DFT results

Q: What does r2SCAN+rVV10 give for PbPt2I6 (I4/mcm)?
A: The magnetization M is 0.00 Bohr magnetons per atom.